Ge diffusion jump via O-Sn-O, with Sn occupying the Si⁴⁺ site, in SiO$_2$/Si(110) interface model B (around site 9, ∠Si-O-Si = 130° and 122°) / HSE06 hybrid DFT / E$_{final}$ − E$_{initial}$ for the jump: 0.350 eV
Si moving around site 19 by the CH$_2$-Si⁴⁺-O route (one O replaced by CH$_2$, 145° and 144° Si-O-Si bridges) in model B of the SiO$_2$-on-Si(001) interface / HSE06 (VASP, on relaxed structures, arrangements: 3, cutoff ev: 600, fock grid: Normal, force limit: 0.015) / E$_{final}$ − E$_{initial}$ for the jump: 1.94 eV
Pb hopping along Si³⁺-Ge(for Si³⁺)-O at a Si(001)/SiO2 interface, model B (entry 1: Si-Si 2.26 Å, Si-O-Si 123°) at +2.5% strain / PET-MAD (a learned potential) / E$_{final}$ − E$_{initial}$ for the jump: -0.200 eV
antimony jump along Se-O-Si(IV), with Se replacing Si(III), across the 131° Si-O-Si linkage no. 6 in model A of the Si(110)–SiO$_2$ interface / HSE06 hybrid DFT (remark: the structure didn't stay intact) / E$_{final}$ − E$_{initial}$ for the jump: -0.05 eV
H migration along the Si⁰-Si³⁺-O path at the Si(110)/SiO$_2$ interface (model H, entry 52, Si-Si bond length 2.31 Å, Si-O-Si angle 146°) in the +1 charge state under +1.0% strain / HSE06 (VASP, on relaxed structures, cutoff ev: 600, fock grid: Normal, force limit: 0.02, mesh: 3) / E$_{final}$ − E$_{initial}$ for the jump: 0.220 eV
C diffusion via the O–Hf–NH path at the SiO$_2$/Si(110) interface (Hf on the Si⁴⁺ site, NH on the O site, model A, around site 5, ∠Si–O–Si = 128° and 134°) / PET-MAD (a learned potential) / E$_{final}$ − E$_{initial}$ for the jump: -2.37 eV
Si jump along O-Si⁴⁺-O around site 1 of the -3.0%-strained Si(001)/SiO$_2$ interface model B (Si-O-Si bond angles of 123° and 150°) / HSE06 (VASP, on relaxed structures, force limit: 0.015) / E$_{final}$ − E$_{initial}$ for the jump: -0.840 eV
B hopping along Si¹⁺-Si¹⁺-O at a Si(110)/SiO2 interface, model C (entry 42: Si-Si 2.33 Å, Si-O-Si 140°) with charge +1 / HSE06 hybrid DFT / E$_{final}$ − E$_{initial}$ for the jump: -0.700 eV
As hopping along Si³⁺-O-Si⁴⁺ in amorphous SiO2 with an oxygen vacancy (across 4: Si-O-Si 119°) with charge +1 / HSE06 (VASP, on relaxed structures, arrangements: 3, mesh: 1, relaxer: hse06) / E$_{final}$ − E$_{initial}$ for the jump: 0.440 eV
Ge jump along O–Si⁴⁺–O in amorphous SiO$_2$ model E strained by +1.5% (around 25, Si–O–Si bond angles of 120° and 124°) / HSE06 (CP2K, on relaxed structures) / E$_{final}$ − E$_{initial}$ for the jump: 0.420 eV
phosphorus migrating along Si⁰-Si¹⁺-O at a rough interface between (001)-oriented silicon and SiO$_2$ (entry no. 29, 2.36 Å Si-Si bond, 144° Si-O-Si angle) / r²SCAN (CP2K, on a learned potential's structure) / E$_{final}$ − E$_{initial}$ for the jump: 0.590 eV
one Si atom moving along the O-Ir-O linkage, where iridium substitutes for Si⁴⁺, around site 29 at the interface between (110) silicon and SiO$_2$ (model D, Si-O-Si angles 158° and 144°) / HSE06 (CP2K, on relaxed structures, arrangements: 3, mesh: 1, relaxer: hse06) / E$_{final}$ − E$_{initial}$ for the jump: -1.00 eV
S atom diffusing along Si⁰–Si²⁺–O at the interface of SiO$_2$ with (001)-oriented Si (model A, entry no. 30, Si–Si length 2.39 Å, Si–O–Si angle 141°) / HSE06 (VASP, on relaxed structures) / E$_{final}$ − E$_{initial}$ for the jump: 1.55 eV
Cs diffusion hop along (NH)_O–Si⁴⁺–O in a-SiO$_2$ model A (around site 116, ∠Si–O–Si = 154° and 141°) / r²SCAN (CP2K, relaxed, arrangements: 3) / E$_{final}$ − E$_{initial}$ for the jump: 1.35 eV
Si hopping along B(for Si⁰)-Si²⁺-O at a Si(110)/SiO2 interface, model D (entry 25: Si-Si 2.35 Å, Si-O-Si 134°) / HSE06 (VASP, on relaxed structures, arrangements: 3) / E$_{final}$ − E$_{initial}$ for the jump: 1.43 eV
Ge hopping along Si⁰-C(for Si²⁺)-O at a Si(001)/SiO2 interface, model B (entry 12: Si-Si 2.34 Å, Si-O-Si 138°) at +4.0% strain / HSE06 (VASP, on relaxed structures, arrangements: 3) / E$_{final}$ − E$_{initial}$ for the jump: -2.95 eV
Se atom diffusing along Si⁰–Si²⁺–O at the interface of SiO$_2$ with (001)-oriented Si (model A, entry no. 30, Si–Si length 2.39 Å, Si–O–Si angle 141°) / r²SCAN (VASP, relaxed, cutoff ev: 600, mesh: 4, spin orbit: False) / E$_{final}$ − E$_{initial}$ for the jump: 0.940 eV
Si(110)/SiO$_2$ interface (model C) with an atom of antimony migrating along Si³⁺–O–Si⁴⁺ (bridge 5, bridging angle 132°) / r²SCAN (VASP, relaxed, cutoff ev: 600, force limit: 0.01, mesh: 3, spin orbit: False) / E$_{final}$ − E$_{initial}$ for the jump: 0.130 eV
Te migration at the Si(001)/SiO$_2$ interface along O-Si⁴⁺-AlH (AlH replacing O, model B, site 30, Si-O-Si angles 153° and 157°) / HSE06 hybrid DFT / E$_{final}$ − E$_{initial}$ for the jump: -2.12 eV / energy barrier for the hop: 0.23 eV
C hopping along NH(for O)-Si⁴⁺-O at a Si(001)/SiO2 interface, model B (around 26: Si-O-Si 151° and 121°) / HSE06 (CP2K, on relaxed structures, arrangements: 3) / E$_{final}$ − E$_{initial}$ for the jump: 2.16 eV
Bi migration along the Si⁰-Si³⁺-O path at the Si(001)/SiO$_2$ interface under +0.4% strain (model B, entry 5, Si-Si bond length 2.34 Å, Si-O-Si bond angle 137°) / HSE06 (CP2K, on relaxed structures, arrangements: 3) / E$_{final}$ − E$_{initial}$ for the jump: 0.140 eV
across-type hop 2 of one Si atom along Si³⁺–Ge–Si⁴⁺ at the Si(001)–SiO$_2$ boundary (model A, 124° Si–O–Si bridge with its O replaced by Ge) / PET-MAD (a learned potential) / E$_{final}$ − E$_{initial}$ for the jump: -0.120 eV
Si hopping along Si⁴⁺-S(for O)-Si⁴⁺ in amorphous SiO2, model B (across 9: Si-O-Si 129°) at -3.9% strain with charge +1 / HSE06 (VASP, on a learned potential's structure) / E$_{final}$ − E$_{initial}$ for the jump: 0.260 eV
O hopping along Si⁰-Si²⁺-O at a Si(001)/SiO2 interface, model B (entry 35: Si-Si 2.42 Å, Si-O-Si 145°) at +2.0% strain / HSE06 (VASP, on relaxed structures, arrangements: 3) / E$_{final}$ − E$_{initial}$ for the jump: 5.98 eV
As hopping along Se(for Si³⁺)-O-Si⁴⁺ at a Si(110)/SiO2 interface, model A (across 6: Si-O-Si 131°) / PET-MAD (a learned potential) / E$_{final}$ − E$_{initial}$ for the jump: -1.02 eV / energy barrier for the hop: 0 eV
H migration along P–Si⁴⁺–O (P substituting for O) in amorphous SiO$_2$ (model E, around site 40, Si–O–Si angles 123° and 119°) / HSE06 (VASP, on relaxed structures, arrangements: 3) / E$_{final}$ − E$_{initial}$ for the jump: 1.87 eV
arsenic hop along Ge–NH–Si⁴⁺, with Ge substituted for Si³⁺ and NH for O, in model A of the -2.5%-strained Si(111)/SiO$_2$ interface (across site 33, Si–O–Si bond angle of 149°) / HSE06 (CP2K, on relaxed structures) / E$_{final}$ − E$_{initial}$ for the jump: 1.10 eV
single lithium migration step along Si(2+)-O-Si(2+) at the interface of (001)-oriented Si with SiO$_2$ (model B, across site 15, bridge angle 143°, system charge +1) / r²SCAN (VASP, relaxed, arrangements: 3) / E$_{final}$ − E$_{initial}$ for the jump: -0.120 eV
sulfur jump along the Si⁴⁺-O-Al linkage in model B of amorphous SiO$_2$ strained by -2.1% (charge -1, aluminum in place of Si⁴⁺, across site 1, Si-O-Si bond angle of 114°) / r²SCAN (VASP, relaxed, arrangements: 8, force limit: 0.015) / E$_{final}$ − E$_{initial}$ for the jump: -0.290 eV
elementary diffusion step of P across the O–Ge–O unit, with Si(IV) replaced by Ge, at the SiO$_2$-on-Si(001) boundary (structural model A, around site 32, 167° and 165° Si–O–Si bridges) / HSE06 (CP2K, on relaxed structures, auxiliary basis: admm-tzp, force limit: 0.015, spin orbit: False) / E$_{final}$ − E$_{initial}$ for the jump: -0.320 eV
O→Si⁴⁺→CH$_2$ hop of P around site 36 in Si(111)/SiO$_2$ interface model A (CH$_2$ on the O site, Si-O-Si bond angles of 159° and 132°) / r²SCAN (VASP, relaxed, arrangements: 3) / E$_{final}$ − E$_{initial}$ for the jump: -0.06 eV
Sn hop across Si-O-Si unit no. 9 (129°), along Si(IV)-S-Si(IV) formed by S-for-O substitution, in SiO$_2$ glass (model B, strain -3.9%, total charge +1) / HSE06 (VASP, on a learned potential's structure, spin orbit: False) / E$_{final}$ − E$_{initial}$ for the jump: 0.840 eV